DFT results

* Mn3AlN (space group Pm-3m, cubic): r2SCAN+rVV10 net magnetic moment 0.00 μB/atom
* Ta4Pd2C3 (space group P-3m1, trigonal): r²SCAN net magnetic moment 0.00 μB/atom
* BaNiPtInGe (space group P4/nmm, tetragonal): r²SCAN net magnetic moment 0.00 μB/atom
* BaLa3Cu2N4 (space group Amm2, orthorhombic): r²SCAN net magnetic moment 0.00 μB/atom
* Tm2RhGe2 (space group C2/m, monoclinic): r²SCAN (remark: 4f moments left out) net magnetic moment 0.00 μB/atom
* Sr5Ir4As4Br2F4 (space group I4/mmm, tetragonal): r2SCAN+rVV10 net magnetic moment 0.00 μB/atom
* KBaCu3O6 (space group Cmcm, orthorhombic): r2SCAN+U net magnetic moment 0.00 μB/atom
* Nb4CrSi3 (space group I4/mcm, tetragonal): r²SCAN net magnetic moment 0.00 μB/atom
* Nb9C3P5SBr (space group P3m1, trigonal): r2SCAN+D4 net magnetic moment 0.00 μB/atom
* Ti2V2WCd3 (space group P4/mmm): r²SCAN net magnetic moment 0.00 μB/atom
* MgBePtO4 (space group Pnma, orthorhombic): r²SCAN net magnetic moment 0.00 μB/atom
* Zn4PSeSCl (space group I-4, tetragonal): HSE06 net magnetic moment 0.00 μB/atom